compound, symmetry, case, functional, remark, result
amorphous In-Ga-Zn oxide (In:Ga:Zn = 1:1:2), -, "Zn atom (bonded to 4 O; 3.86 Å from the defect) at an O vacancy (charge +2; the missing O was bonded to 1 Ga and 3 Zn; nearest metals Zn at 2.1 Å, Zn at 2.3 Å, Ga at 2.9 Å, Zn at 2.9 Å and Zn at 3.4 Å)", HSE06 on r2SCAN geometries, such values missed their lab check; a learned potential made the glass, quadrupole coupling C_Q of ⁶⁷Zn 34.3 MHz
Br-covered Si(111), -, "reaction H(g) + Br* → HBr(g) (abstraction by a radical) at a surface Si atom, 1.15 nm² cell", rev-vdW-DF2//r2SCAN+rVV10, not checked against measurements; its electronic state is in doubt, adsorption energy before reaction (negative if bound) -0.67 eV
the aqueous cleavage of the Si-O bond of SiF3-OSiH3 (a cluster model of SiO2) by acetic acid, -, "3 further explicit waters, etchant at 1 mol/L, associative path", PBE0-D3(BJ)/SMD//B3LYP-D4, this method missed its lab check; the change with temperature is unreliable, "log10 of the Eyring rate per bond in s⁻¹ (80 °C, 1 mol/L of etchant) 2.7"
one Pt adatom on strained W(110) (εxx = εyy = +1.5%), -, -, transition-state theory on PBEsol with r2SCAN+rVV10's prefactor, not checked against measurements, rate per path of hopping in the easiest direction (25 °C) 16 s⁻¹; rate per path of hopping in the easiest direction (100 °C) 2000 s⁻¹; rate per path of hopping in the easiest direction (250 °C) 510000 s⁻¹; rate per path of hopping in the easiest direction (400 °C) 1.1e+07 s⁻¹
bare β-Si3N4(0001), -, "band of the rock of CH3 bonded to Si (the highest in wavenumber of 3 such; one mode per cell) at the reacting site after the step SiMe3(NMe2) → SiMe3* + NMe2*, 1.5 nm² cell", r2SCAN+rVV10, such values missed their lab check in r2SCAN+rVV10; the product may have lower forms, harmonic wavenumber 880 cm-1
"antipolar orthorhombic (Pbca) Hf0.5Zr0.5O2 doped with 12.5 cat.% Sc, charge-compensated by oxygen vacancies on 3.12% of the O sites", -, "clamped to the polar phase's (111) plane at -2% biaxial strain, in its own lowest orientation, one quasi-random Hf14Zr14Sc4O62 cell", DFT-PBEsol, not checked against measurements, calculated band gap (counting any defect levels) 3.6 eV
reaction Rh(EtCp)(cod)* → Rh(EtCp)* + cod* on Rh(111) precovered with 7.6 O per nm², -, "1.57 nm² cell, cod: 1,5-cyclooctadiene", harmonic transition-state theory on r2SCAN+rVV10//rev-vdW-DF2, "the same calculation in rev-vdW-DF2 missed its lab check on clean surfaces' barriers; includes a transfer of charge that depends on the cell, and is probably overstated; the layer has a lower arrangement that the search missed; the search may have missed a lower arrangement of the layer; the path may rise further; only an estimate, as no saddle converged; the slab's lower magnetic state isn't used; may be too fast, as any rise to the separated fragments isn't counted", log10 of the forward rate constant in s⁻¹ (200 °C) -0.7; log10 of the forward rate constant in s⁻¹ (300 °C) 1.8; log10 of the forward rate constant in s⁻¹ (400 °C) 3.5
bilayer of BiTeI (Te-Bi-I from the bottom) in AbC BcA stacking, -, "sites lettered from the bottom, anions in capitals", r2SCAN+rVV10, not checked against measurements, valence band maximum relative to the vacuum above (at 0.24 of the way from Γ to K) -6.147 eV; share of the valence band maximum on layer 1 from the bottom 6 %; share of the valence band maximum on layer 2 from the bottom 94 %; conduction band minimum relative to the vacuum above (at Γ) -4.685 eV; share of the conduction band minimum on layer 1 from the bottom 90 %; share of the conduction band minimum on layer 2 from the bottom 10 %
Co_Sc substitutional defect at the Σ11 (113)/[1-10] symmetric tilt GB in L1₂ Al3Sc, -, 0.9 solute atoms per nm², DFT (LDA), the functionals differ on the solute's moment, magnetic moment of the Co solute 0.00 μB
MoSi2, I4/mmm, "interstitial Cl (Cl_i) diffusion, on the way Cl takes a site of Si and pushes that atom out", DFT-r2SCAN, not checked against measurements, migration barrier for diffusion in three dimensions (without zero-point energy) 1.59 eV; migration barrier for diffusion in three dimensions (with zero-point energy) 1.55 eV
interstitial H in amorphous In-Sb oxide (In:Sb = 5:1), -, -, DFT-r2SCAN, "a learned potential made the glass; not checked against measurements; some of its traps are shallow in r2SCAN, and may ionise in a larger cell", standard deviation over sites of the energy as a hydroxyl beside two trapped electrons less that as a hydride (charge -1) 0.26 eV
4H-SiC, -, "vanadium at the Si position paired with Be at the Si position, 4H polytype, charge 0, spin 1/2, on the hexagonal site of Si and the quasi-cubic site of Si, about C1 symmetry, nucleus: C with 4 Si at 1.89 to 1.90 Å, 2.97 Å from the atom with the most spin", DFT-HSE06, -, principal ¹³C hyperfine value (smallest in size) 4.85 MHz; principal ¹³C hyperfine value (middle in size) 5.02 MHz; principal ¹³C hyperfine value (largest in size) 26.5 MHz; core-polarization part of the isotropic ¹³C hyperfine coupling -7.92 MHz